Calculations on tetragonal Nb-Mo-Ru compound Nb<sub>3</sub>MoRu<sub>2</sub> (space group P4/mmm) with TM yield an E<sub>form</sub> of -0.23 eV per atom.